compound; symmetry; system; method; remark; result
YAl₃N₄; Cm; Ni interstitial, ordered alloy; DFT (r2SCAN); a lower state may be missing; local magnetic moment on the Ni atom in charge state +1, within its PAW sphere 0.83 μB
HfO2; P42/nmc; interstitial Ni; DFT (r2SCAN); a lower state may be missing; "local magnetic moment on the Ni atom in charge state +2, within its PAW sphere 1.51 μB; local magnetic moment on the Ni atom in charge state +1, within its PAW sphere 0.87 μB"